Simulation summary

1. natisite-type TiLi2SiO5: r2SCAN meta-GGA hole self-trapping energy 0.57 eV, depth of the in-gap state of the self-trapped hole 2.61 eV
2. BiBO3 in P21/c, No. 14: r2SCAN meta-GGA hole self-trapping energy 0.06 eV, depth of the in-gap state of the self-trapped hole 0.73 eV
3. Mg2C3 in Pnnm: r2SCAN meta-GGA (remark: no self-trapped carrier was found) hole self-trapping energy 0.00 eV
4. CaHgO2 in R-3m: r2SCAN meta-GGA hole self-trapping energy 0.09 eV, depth of the in-gap state of the self-trapped hole 0.82 eV
5. Cs2Ta(O2)ClF4 in Cmc21: r2SCAN+rVV10 hole self-trapping energy 1.47 eV, depth of the in-gap state of the self-trapped hole 3.00 eV
6. Nb4O11 in P1, No. 1: r2SCAN meta-GGA hole self-trapping energy 0.78 eV, depth of the in-gap state of the self-trapped hole 1.93 eV
7. K3SbO4 in P-1, No. 2: r2SCAN+rVV10 hole self-trapping energy 1.00 eV, depth of the in-gap state of the self-trapped hole 2.43 eV
8. Mg2As2O7 in P21/c, No. 14: r2SCAN meta-GGA hole self-trapping energy 1.04 eV, depth of the in-gap state of the self-trapped hole 2.36 eV